Calculated properties

r²SCAN gives VMo7 [P4/mmm] a theoretical band gap of 0.00 eV.
r²SCAN predicts that the (110) surface of ZrRuTe [Pnma] has a work function of 3.77 eV.
r²SCAN gives GeV2O7 [P-42_1m] a density of 3.26 g/cm³, an energy above competing phases of 45 meV/atom and a cohesive energy of 5.55 eV/atom.
r2SCAN+rVV10 gives YScN2 [R-3m] a bulk modulus of 191 GPa.
r²SCAN predicts that Fe3AlGeSi2 [Pmma] has a bulk modulus of 202 GPa.
r²SCAN predicts that the (10-10) surface of Zr5Al3C [P63/mcm] (remark: on (10−10), next to Al and Zr) has an energy of H2O's fragments side by side in r2SCAN of -2.70 eV.
r²SCAN predicts that a neutral Ti-site vacancy (V_Ti) in Ti2Ni4Pd5Al [P4/mmm] (Ti-rich) has a defect formation energy of 3.82 eV.
r²SCAN gives CaLaBiHfO6 [R3] an energy of formation of -3.02 eV per atom.
r2SCAN+rVV10 gives CsSrSb [P4/nmm] a shear modulus of 7 GPa and a Young's modulus of 19 GPa.
r²SCAN gives La3CSb [Pnma] an energy of formation of -0.76 eV per atom.
r²SCAN predicts that the (100) surface of K3HgInTeS3 [P21/c] has a surface energy of 0.22 J/m².
r²SCAN predicts that NaGaSi2O6 [Pbca] has an energy of formation of -2.69 eV per atom.